model 3 of an O vacancy near the interface of SiO2 on polar 4H-SiC faces, 3.2 Å from interface 1 on the amorphous SiO2 side, Si-face (0001) 4H-SiC/SiO2 interface, bonded to 2 Si atoms by HSE (remark: one site in one model; one charge is only metastable; this method missed its lab check) -> ε(-1/-2) − E_VBM, 4H-SiC 3.58 eV, ε(-1/-2) relative to the conduction band minimum of 4H-SiC, measured downward -0.44 eV, thermodynamic transition level ε(-1/-2) relative to the valence band maximum of amorphous SiO2 6.19 eV, thermodynamic transition level (-1/-2), energy below the conduction band minimum of amorphous SiO2 1.28 eV